Simulation summary

At the LAK on r²SCAN geometries level, an O atom (bonded to 1 In, 2 Ga and 1 Zn; 3.77 Å from the defect) at interstitial H (charge -1; as a hydroxyl; nearest metals Zn at 2.6 Å, In at 2.7 Å, Ga at 3.4 Å, Ga at 3.5 Å and Zn at 3.6 Å) in amorphous InGaZnO4 of low density (5.24 g/cm³) (remark: such values missed their lab check; a learned potential made the glass; metals trap two of the electrons, and in HSE06 such forms are almost never as stable as charge +1; includes a lasting rearrangement of the glass) shows a quadrupole coupling C_Q of ¹⁷O of -3.26 MHz.
At the r2SCAN level, an O atom (bonded to 1 In and 2 Zn; 3.95 Å from the defect) at an O vacancy holding two H (charge 0; as one H on metal and a hydroxyl; the missing O was bonded to 2 In and 1 Ga; nearest metals Ga at 1.9 Å, In at 2.3 Å, In at 2.5 Å, Zn at 3.2 Å and Zn at 3.8 Å) in amorphous In-Ga-Zn-O (In:Ga:Zn = 5:1:6) (remark: such values missed their lab check; a learned potential made the glass; it may ionize in a larger cell; the sign means little, as η is near 1) shows a quadrupole coupling C_Q of ¹⁷O of -3.91 MHz and a field-gradient asymmetry η of 0.92.
At the LAK on r²SCAN geometries level, an O atom (bonded to 3 Ga; 4.00 Å from the defect) at an O vacancy holding two H (charge 0; as two H on metals; the missing O was bonded to 2 Ga and 1 Zn; nearest metals Ga at 1.7 Å, Zn at 1.8 Å, Ga at 2.1 Å, Ga at 3.0 Å and Ga at 3.3 Å) in amorphous gallium-zinc oxide (2:1 Ga:Zn) (remark: such values missed their lab check; a learned potential made the glass) shows a quadrupole coupling C_Q of ¹⁷O of 4.75 MHz.
According to HSE06 on r²SCAN geometries, an O atom (bonded to 2 In and 1 Ga; 1.95 Å from the defect) at interstitial H (charge -1; as a hydroxyl; nearest metals Ga at 2.4 Å, In at 2.8 Å, In at 3.0 Å, In at 3.2 Å and Ga at 3.2 Å) in amorphous In-Ga-Zn-O (In:Ga:Zn = 3:2:1) (remark: such values missed their lab check; a learned potential made the glass; it may ionize in a larger cell; metals trap two of the electrons, and in HSE06 such forms are almost never as stable as charge +1; includes a lasting rearrangement of the glass) has a quadrupole coupling C_Q of ¹⁷O of 3.99 MHz.
At the HSE06 on r²SCAN geometries level, an O atom (bonded to 1 In and 3 Zn at 1.93 to 2.18 Å) in amorphous In-Ga-Zn-O (In:Ga:Zn = 1:1:4) (pristine, quenched model 5) (remark: such values missed their lab check; a learned potential made the glass) shows a quadrupole coupling C_Q of ¹⁷O of -4.17 MHz.
At the HSE06 on r²SCAN geometries level, an O atom (bonded to 3 Ga; 2.72 Å from the defect) at an O vacancy (charge 0; the missing O was bonded to 2 Ga and 1 Zn; nearest metals Zn at 1.6 Å, Ga at 1.7 Å, Ga at 1.7 Å, Ga at 3.2 Å and Ga at 3.7 Å) in amorphous gallium-zinc oxide (5:1 Ga:Zn) (remark: such values missed their lab check; a learned potential made the glass) shows a quadrupole coupling C_Q of ¹⁷O of 7.09 MHz.
At the HSE06 on r²SCAN geometries level, an O atom (bonded to 3 In; 3.83 Å from the defect) at an O vacancy holding two H (charge 0; as two H on metals; the missing O was bonded to 2 In and 1 Zn; nearest metals Zn at 1.9 Å, In at 2.2 Å, In at 2.4 Å, Zn at 3.2 Å and In at 3.4 Å) in amorphous In-Zn oxide (In:Zn = 5:1) (remark: such values missed their lab check; a learned potential made the glass; the structure isn't a minimum in HSE06) shows a quadrupole coupling C_Q of ¹⁷O of 5.25 MHz.
At the r2SCAN level, an O atom (bonded to 2 In and 1 Ga; 2.99 Å from the defect) at interstitial H (charge +1; as a hydroxyl; nearest metals Ga at 2.4 Å, In at 2.5 Å, Ga at 2.5 Å, Ga at 2.8 Å and Ga at 3.0 Å) in amorphous In-Ga-Zn-O (In:Ga:Zn = 2:3:1) (remark: such values missed their lab check; a learned potential made the glass; includes a lasting rearrangement of the glass) shows a quadrupole coupling C_Q of ¹⁷O of 6.00 MHz and a field-gradient asymmetry η of 0.66.
At the r2SCAN level, an O atom (bonded to 4 In and 1 Ga at 1.95 to 2.56 Å) in amorphous In-Ga oxide (In:Ga = 2:1) (defect-free, quenched sample 8) (remark: such values missed their lab check; a learned potential made the glass) shows a quadrupole coupling C_Q of ¹⁷O of 1.73 MHz and a field-gradient asymmetry η of 0.88.
According to LAK on r²SCAN geometries, an O atom (bonded to 2 In and 1 Ga; 3.91 Å from the defect) at an O vacancy (charge 0; the missing O was bonded to 3 In and 1 Ga; nearest metals Ga at 1.6 Å, In at 1.8 Å, In at 2.6 Å, In at 2.7 Å and Ga at 3.2 Å) in amorphous In-Ga-Zn-O (In:Ga:Zn = 1:4:1) (remark: such values missed their lab check; a learned potential made the glass) has a quadrupole coupling C_Q of ¹⁷O of 3.58 MHz.
According to HSE06 on r²SCAN geometries, an O atom (bonded to 2 In and 1 Ga at 1.82 to 2.14 Å) in amorphous In-Ga-Zn-O (In:Ga:Zn = 4:1:1) (pristine, quenched model 7) (remark: such values missed their lab check; a learned potential made the glass) has a quadrupole coupling C_Q of ¹⁷O of 4.82 MHz.
According to r2SCAN, an O atom (bonded to 3 In at 2.00 to 2.22 Å) in amorphous indium-gallium oxide (3:1 In:Ga) (pristine, quenched model 5) (remark: such values missed their lab check; a learned potential made the glass) has a quadrupole coupling C_Q of ¹⁷O of 5.03 MHz and a field-gradient asymmetry η of 0.38.